DFT results

[PBEsol] Nb (space group Im-3m), Ga_Nb at the 1/2⟨111⟩ edge dislocation, 1/2⟨111⟩(110) slip system, dislocation line along ⟨112⟩, one defect every 8.0 Å along the dislocation: nearest-neighbor distance of Ga in the bulk = 2.84 angstrom, net charge on the gallium atom from Löwdin population analysis, in the bulk = -0.81 e